| compound | symmetry | system | theory | remark | result |
|---|---|---|---|---|---|
| CdHfN2 | I-42d | in the unit cell of ZnHfN2 | DD-RSH-CAM | - | theoretical band gap 3.13 eV |
| Ta2Nb2VN5 | P-6m2 | - | TM | doubtful: it includes the strain energy of another functional's geometry | ΔEf -1.24 eV atom⁻¹ |
| HfRh6Ti | P4/mmm | - | GGA-PBEsol | - | electrical resistivity at 300 K 13.6 μΩ cm |
| AgGaTi | Amm2 | - | PET-OMat-S (machine-learned potential) | - | ΔEf -0.19 eV atom⁻¹ |
| KSe2Tl | I4/mcm | - | RPA@r2SCAN | - | ΔEf -0.77 eV atom⁻¹ |
| HfNi2TiW2 | Imm2 | - | PET-OMat-S (machine-learned potential) | - | θD^el 303.6 K |
| Co5Ni | P4/mmm | - | AM05 | - | ΔEf 0.01 eV atom⁻¹ |
| NaIn3P2Te2 | P-4m2 | - | PET-MAD-S 1.6 (machine-learned potential) | doubtful: the cell is unstable against strain in DFT | Voigt–Reuss–Hill shear modulus 10.21 GPa; Young's modulus E in the Hill approximation 28.18 GPa; stiffness matrix element C11 75.48 GPa; stiffness matrix element C12 14.47 GPa; stiffness matrix element C13 28.91 GPa; stiffness matrix element C33 58.02 GPa |